crystal  symmetry  method  remark  result
orthorhombic Co2(AsO4)(OH)  Pnnm  r2SCAN+U  -  Curie Weiss temperature -44 K
orthorhombic Y3Ga5  Pnma  DFT (r2SCAN)  metallic, and in good metals electrons carry most of the heat  bulk over shear modulus 1.93; longitudinal sound speed 4.64 km/s; transverse sound speed 2.57 km/s; mean sound speed 2.86 km/s; Debye temperature 309 K; minimum lattice thermal conductivity 0.71 W/(m K)
monoclinic Zr5TiRh6  C2/m  DFT (r2SCAN)  -  field gradient Vzz (Ti) 1.09 ×10²¹ V/m²; field gradient's asymmetry (Ti) 0.86; quadrupole coupling size (Ti) 6.52 MHz; highest NQR line (Ti) 1.29 MHz
monoclinic Na2NiF5  C2/c  r2SCAN+U  -  electron density of states mass 21 m_e; effective density of conduction states at 300 K 2.5e+21 per cm³; distance to the next conduction band of its spin 1.44 eV; hole mass 20 m_e; hole density of states mass 18 m_e; effective density of valence states at 300 K 2e+21 per cm³
tetragonal K3BeH5  I4/mcm  DFT (r2SCAN)  -  hole mass (in the ab plane) 2.2 m_e; hole mass (along c) 1.2 m_e
monoclinic Cu2ZrSeS2  C2/m  DFT (r2SCAN)  -  electron density of states mass 1.0 m_e; effective density of conduction states at 300 K 2.6e+19 per cm³; distance to the next conduction band 0.54 eV; hole mass 0.63 m_e; hole density of states mass 0.81 m_e; effective density of valence states at 300 K 1.8e+19 per cm³
hexagonal BaTiS3  P6_3/mmc  DFT (r2SCAN)  -  wavelength (dip in reflectance) 430 nm; reflectance (dip in reflectance) 24 %
Ca2NiTiO6  R-3  r2SCAN+U  -  mean Bader basin volume (Ca) 11.1 Å³; mean Bader basin volume (Ni) 6.5 Å³; mean Bader basin volume (Ti) 6.6 Å³; mean Bader basin volume (O) 11.6 Å³
monoclinic Cs8Fe2O7  P2_1/c  r2SCAN+U  -  distance to the next valence band of its spin 0.00 eV
monoclinic K2Pt(SeO3)2  C2/m  r2SCAN+rVV10  -  mean Bader basin volume (K) 20.7 Å³; mean Bader basin volume (Pt) 22.1 Å³; mean Bader basin volume (Se) 16.7 Å³; mean Bader basin volume (O) 15.4 Å³
cubic Fr2BiInI6  Fm-3m  r2SCAN+rVV10 shifted to the HSE06 gap  -  refractive index at long wavelengths 3.13; electronic permittivity 9.78; refractive index at 589 nm 2.61; onset of direct absorption at 1 per μm 0.52 eV; theoretical onset above band gap 0.08 eV; onset of direct absorption at 10 per μm 1.31 eV
tetragonal YHfGa6  P4/mmm  DFT (r2SCAN)  -  states at the Fermi level per eV per atom of its element (Y 4d) 0.29; states at the Fermi level per eV per atom of its element (Hf 5d) 0.38; states at the Fermi level per eV per atom of its element (Ga 4s) 0.062; states at the Fermi level per eV per atom of its element (Ga 4p) 0.16